| formula | space group | functional | remark | largest atomic moment [μB] | magnetisation [T] | size of the spin polarisation at Fermi level [%] |
|---|---|---|---|---|---|---|
| chromium ruthenium nitride (Cr7RuN16) | P-6m2 | DFT (r2SCAN) | the magnetic order is undecided | 1.19 | 0.05 | 1 |